DFT results

Compound  System  Method  Shortest bond from adsorbate O to surface Rh [Å]
O<sub>2</sub> adsorbed on the clean Rh(111) surface  adsorbed without dissociation, 1.01/nm²  RPBE  1.99